Q: What does r2SCAN give for an O atom (neighbours Ga at 1.91 Å (which has 5 O), In at 2.06 Å (5 O), In at 2.12 Å (3 O); 3.34 Å from the defect) at an O vacancy holding one H (charge 0; as H on metal; the missing O was bonded to 2 In and 1 Zn; nearest metals In at 1.9 Å, In at 2.2 Å, Zn at 2.4 Å, Ga at 3.4 Å and Ga at 3.6 Å) in amorphous InGaZnO₄ (a-InGaZnO₄) (remark: not checked against measurements; a learned potential made the glass; it may ionize in a larger cell; this form is never the stable one in HSE06)?
A: The Fermi contact coupling A_iso of ¹⁷O is -83.0 MHz, the principal ¹⁷O hyperfine coupling constant of smallest magnitude is -75.0 MHz, the ¹⁷O hyperfine tensor eigenvalue of second-largest magnitude is -75.0 MHz and the ¹⁷O hyperfine principal value (largest in magnitude) is -98.0 MHz.

Q: What does HSE06 on r2SCAN geometries give for an O atom (neighbours Ga at 1.91 Å (which has 4 O), Zn at 2.05 Å (4 O), Zn at 2.09 Å (4 O), In at 2.22 Å (4 O); 3.13 Å from the defect) at an O vacancy (charge +1; the missing O was bonded to 2 In and 1 Ga; nearest metals Ga at 1.7 Å, In at 2.1 Å, In at 2.4 Å, Ga at 3.4 Å and Zn at 3.5 Å) in amorphous In-Ga-Zn oxide (In:Ga:Zn = 3:1:2) (remark: not checked against measurements; a learned potential made the glass; this form is never the stable one in HSE06)?
A: The Fermi contact coupling A_iso of ¹⁷O is -53.9 MHz, the principal ¹⁷O hyperfine coupling constant of smallest magnitude is -45.4 MHz, the ¹⁷O hyperfine tensor eigenvalue of second-largest magnitude is -45.7 MHz and the ¹⁷O hyperfine principal value (largest in magnitude) is -70.5 MHz.

Q: What does r2SCAN give for an O atom (neighbours Ga at 1.81 Å (which has 3 O), Ga at 1.88 Å (4 O), Ga at 1.97 Å (5 O); 1.96 Å from the defect) at an O vacancy holding one H (charge 0; as H on metal; the missing O was bonded to 3 Ga; nearest metals Ga at 1.6 Å, Ga at 1.7 Å, Ga at 1.9 Å, Zn at 3.2 Å and Ga at 3.3 Å) in amorphous Ga-Zn oxide (Ga:Zn = 5:1) (remark: not checked against measurements; a learned potential made the glass; this form is never the stable one in HSE06)?
A: The Fermi contact coupling A_iso of ¹⁷O is -40.8 MHz, the principal ¹⁷O hyperfine coupling constant of smallest magnitude is -24.2 MHz, the ¹⁷O hyperfine tensor eigenvalue of second-largest magnitude is -24.5 MHz and the ¹⁷O hyperfine principal value (largest in magnitude) is -73.7 MHz.

Q: What does HSE06 on r2SCAN geometries give for an O atom (neighbours Ga at 1.90 Å (which has 3 O), Ga at 2.14 Å (5 O), In at 2.20 Å (5 O), In at 2.21 Å (5 O); 2.29 Å from the defect) at an O vacancy (charge +1; the missing O was bonded to 1 In, 1 Ga and 2 Zn; nearest metals Ga at 1.6 Å, Zn at 1.9 Å, Zn at 2.3 Å, In at 2.7 Å and Ga at 3.5 Å) in amorphous In-Ga-Zn-O (In:Ga:Zn = 1:3:2) (remark: not checked against measurements; a learned potential made the glass; this form is never the stable one in HSE06)?
A: The Fermi contact coupling A_iso of ¹⁷O is -47.0 MHz, the principal ¹⁷O hyperfine coupling constant of smallest magnitude is -36.9 MHz, the ¹⁷O hyperfine tensor eigenvalue of second-largest magnitude is -37.2 MHz and the ¹⁷O hyperfine principal value (largest in magnitude) is -66.9 MHz.